SOGGA run on MoNb6TaC4 [P3m1, No. 156], neutral niobium-on-molybdenum antisite, calculated in a cell of 48 atoms finished: N(E) within ~0.4 eV of E_F = 0.462 states/eV per atom
DFT-LDA run on ZnCuRh2Sc4 [R-3m, No. 166], neutral zinc vacancy, calculated in a cell of 32 atoms finished: N(E) within ~0.4 eV of E_F = 0.703 states/eV per atom
r2SCAN meta-GGA run on Ni2HfB2 [I4/mmm, No. 139], neutral nickel-on-boron antisite, calculated in a cell of 25 atoms finished: N(E) within ~0.4 eV of E_F = 0.546 states/eV per atom
DFT-LDA run on ordered BaMg0.5Zn1.5Ga2 [P-4m2, No. 115], neutral zinc vacancy (5-fold site), calculated in a cell of 30 atoms finished: N(E) within ~0.4 eV of E_F = 0.541 states/eV per atom
DFT (PBEsol) run on Ni2PdSe2 [C2/m, No. 12], neutral palladium vacancy (site 1 of 3), calculated in a cell of 40 atoms finished: N(E) within ~0.4 eV of E_F = 0.804 states/eV per atom
r2SCAN meta-GGA run on Ru3Nb5 [P4/mmm, No. 123], neutral niobium-on-ruthenium antisite (site 2 of 2), calculated in a cell of 32 atoms finished: N(E) within ~0.4 eV of E_F = 0.921 states/eV per atom
AM05 run on CoRhV6 [Pm-3, No. 200] finished: N(E) within ~0.4 eV of E_F = 1.028 states/eV per atom
HSE06 hybrid DFT run on ordered Ta0.2Nb1.8C [P3m1, No. 156], silicon-for-carbon substitution (site 5 of 5), 6.67% Si doping finished: N(E) within ~0.4 eV of E_F = 0.291 states/eV per atom
HSE06 hybrid DFT run on Sn2CaSb [P4/mmm, No. 123], neutral tin vacancy, calculated in a cell of 32 atoms finished: N(E) within ~0.4 eV of E_F = 0.436 states/eV per atom
HSE06 hybrid DFT run on VHfS2Se2, chromium-for-vanadium substitution in a sheet, 1 out of 6 finished: N(E) within ~0.4 eV of E_F = 0.123 states/eV per atom, spin polarization P close to the Fermi level = 27.19 %, M_tot per cell = 7.471 Bohr magnetons, largest local magnetic moment (spin contribution) = 3.000 Bohr magnetons
r2SCAN meta-GGA run on CuAuSi2 [P2/m, No. 10] finished: N(E) within ~0.4 eV of E_F = 0.147 states/eV per atom
HSE06 hybrid DFT run on Cu2Pd6B [Fm-3m, No. 225], silver-for-palladium substitution, 1 out of 24 (remark: doubtful) finished: N(E) within ~0.4 eV of E_F = 0.276 states/eV per atom
HSE06 hybrid DFT run on Ag3PdSr2Sb4 [P-4m2, No. 115], nickel-for-silver substitution (5-fold site), 6.67% Ni doping finished: N(E) within ~0.4 eV of E_F = 0.328 states/eV per atom
r2SCAN+SOC run on Hf2GeSb [R3m, No. 160], gallium-for-antimony substitution, 1 out of 13 finished: N(E) within ~0.4 eV of E_F = 0.507 states/eV per atom
HISS run on Sn4Ti6Hf [R-3m, No. 166] finished: N(E) within ~0.4 eV of E_F = 0.665 states/eV per atom
HSE06 hybrid DFT run on Y2AgGa9 [P4/mmm], neutral Y vacancy, 24-atom cell finished: N(E) within ~0.4 eV of E_F = 0.311 states/eV per atom